DFT results

## orthorhombic Sr4OSe3 (Pmmm)
r2SCAN meta-GGA results
harmonic mean of the directional hole effective masses: 0.632 m_0

## Rb2PbCd2Se4 (C2/m)
rVV10 results
remark: doubtful
harmonic mean of the directional hole effective masses: 1.043 m_0

## Li5AlO4 (P2/m)
DFT-LDA results
remark: doubtful
harmonic mean of the directional hole effective masses: 1.967 m_0

## HfAuIn (F-43m)
DFT-LDA results
harmonic mean of the directional hole effective masses: 0.537 m_0
Voigt–Reuss–Hill shear modulus: 62.17 GPa
VRH Young's modulus: 163.1 GPa
elastic constant C11: 209.8 GPa
elastic constant C12: 111.9 GPa

## trigonal LiGaSbH (P3m1)
TASK results
harmonic mean of the directional hole effective masses: 0.180 m_0

## monoclinic Pb3HgSn2S6 (C2/m)
r2SCAN meta-GGA results
harmonic mean of the directional hole effective masses: 0.166 m_0

## Ba2SrPbTe3S (Pm)
vdW-DF-cx results
harmonic mean of the directional hole effective masses: 0.744 m_0
ΔE_mix vs. P2/m Ba2SrPbTe4 and P2/m Ba2SrPbS4: 26.56 meV per atom

## Mg3TeS2 (Cmc21)
r2SCAN meta-GGA results
remark: doubtful
harmonic mean of the directional hole effective masses: 3.301 m_0

## InB3N4 (Cm)
AM05 results
remark: doubtful
harmonic mean of the directional hole effective masses: 0.928 m_0

## MgZn2SeTe2 (P3m1)
TASK results
harmonic mean of the directional hole effective masses: 0.343 m_0

## tetragonal CuAgB2S4 (I-4)
TASK results
harmonic mean of the directional hole effective masses: 0.950 m_0

## rhombohedral SrCP2 (R-3m)
GGA-PBEsol results
harmonic mean of the directional hole effective masses: 0.225 m_0
elastic constant C11: 32.71 GPa
elastic constant C12: 26.39 GPa
elastic constant C13: 24.20 GPa
elastic constant C33: 47.21 GPa